When MgS₂ (Pnnm, No. 58) is calculated with r2SCAN, the mean atomic volume is 19.4 Å3/atom.